Calculated properties

PBE against the same structure run on β-Li3N [P63/mmc], compare: structure finished: ΔE_PBE relative to the trial's reported lower-energy structure = 18 meV atom⁻¹
PBE against the same structure run on rhombohedral ZnIn2S4 [R3m], compare: structure finished: ΔE_PBE relative to the trial's reported lower-energy structure = 46 meV atom⁻¹